* Fe2Ba2OS2F2 (space group I4/mmm, no. 139), uniaxial strain ε = -1.2% along [001]: GGA-PBE net moment 0.87 μB per atom
* ZnCoTe2 (space group P-4m2, no. 115), ε_biax = +3% in the (001) plane, all other strains zero: r²SCAN net moment 0.00 μB per atom
* MnKP (space group P4/nmm, no. 129): LAK (remark: not the ground state) net moment 1.01 μB per atom
* Al7CrBi4O18 (space group P2, no. 3): r²SCAN net moment 0.10 μB per atom